Simulation summary

[r2SCAN+SOC] RuNi2Cu2(10-11) (R-3m), 6.6 Å film: work function = 4.70 eV
[r²SCAN] ordered MgTe0.25Se0.25S2.5 (P-1): density = 3.050 g/cm³, mean distance to the nearest neighbour = 2.359 Å, lattice constant a = 6.572 Å, lattice constant b = 6.823 Å, lattice constant c = 8.771 Å, mean distance from Te to its 6 nearest neighbours = 2.703 Å
[LDA] InSn5(010) (Cmmm), 21.6 Å film (remark: doubtful): density of states within about 0.2 eV of the Fermi level = 0.601 states/eV per atom
[LDA] Ag2CuSbSe4 (I-42m), Li incorporated on the Ag sublattice, 1 in 8 (remark: doubtful: it includes the strain energy of another functional's geometry): substitution energy = -2.06 eV
[r2SCAN+rVV10] Sc4InAl2N7 (Cm), neutral Sc vacancy (site 2 of 4), 42-atom cell, from the pure elements: formation energy = 9.73 eV
[r²SCAN] η2-AlCu (C2/m), Ga substituting for Al (next to 5 Al and 6 Cu), 1 in 15: substitution energy = 0.27 eV
[HSE] PtCu3Al (R3m), neutral Cu vacancy (next to 3 Al, 6 Cu and 3 Pt), 35-atom cell: density of states within about 0.4 eV of the Fermi level = 0.319 states/eV per atom
[HSE] BaAs2O6 (C2/c), P incorporated on the As sublattice (6-fold site), 1 in 8 (remark: doubtful: it includes the strain energy of another functional's geometry): substitution energy = -2.43 eV